Simulation summary

SCAN run on CsCl-type AlPd finished: bulk modulus = 178 GPa
MACE-MPA-0 (machine-learned potential) run on LiInSi2O6 in Pmm2 finished: bulk modulus = 134 GPa
DFT-LDA run on rutile SnO2 finished: bulk modulus = 192 GPa; vs experimental value: bulk modulus 212.3 GPa (rutile)
PET-OMat-S+D3(BJ) (machine-learned potential) run on NaMg4LaP4 in P2/m finished: bulk modulus = 58 GPa
DFT (PBE) run on BaTaO3 in Pm-3m finished: bulk modulus = 178 GPa
PET-OMat-S (machine-learned potential) run on Mn3Fe3Cd2 in P-6m2 finished: bulk modulus = 71 GPa
EAM (force field) run on Fe2Co2Ni in I4mm finished: bulk modulus = 165 GPa
DFT (PBE) run on Cs2ClBr in R-3m finished: bulk modulus = 11 GPa
PW91 run on zincblende GaSb in F-43m finished: bulk modulus = 46 GPa; vs experimental value: bulk modulus 57 GPa (zincblende)
DFT (r2SCAN) run on InGa5As6 in P3m1 finished: bulk modulus = 69 GPa
PET-OMAD-S (machine-learned potential) run on In2PAs in P-4m2 finished: bulk modulus = 59 GPa
PET-OMAD-S (machine-learned potential) run on CaBr2 in Pnnm, lattice parameters set to CaCl2 values finished: bulk modulus = 47 GPa